First-principles data

Within rev-vdW-DF2, PbGe₂Cl₆ (#12) (uniaxial [100] strain of -3%, laterally clamped) is found to have an electron effective mass of 0.51 m_0. C₃HClS₃ (#14) was studied in optB88-vdW, where its computed bandgap equals 2.2 eV.